DFT results

| compound | space group | method | remark | formation energy [eV/atom] |
|---|---|---|---|---|
| KFe4F13 | I-4 | PBE+U | - | -2.56 |
| InCo3AuNi | P-6m2 | TM | - | 0.23 |
| Co3Hf | Pm-3m | GGA-PBEsol | - | -0.25 |
| NbPt3S8 | P-3m1 | HSE06+D3(BJ) | doubtful: it includes the strain energy of another functional's geometry | -0.66 |
| NiAg8 | I4/mmm | r²SCAN | doubtful: it includes the strain energy of another functional's geometry | 0.10 |
| Bi2In2Ca | P63/mmc | GGA-PBEsol | - | -0.30 |
| ordered SnPb3Se3Te0.5S0.5 | Imm2 | PET-OMat-S (machine-learned potential) | - | -0.50 |
| Bi4SnCd3Cu4 | P-43m | GGA-PBEsol | - | 0.08 |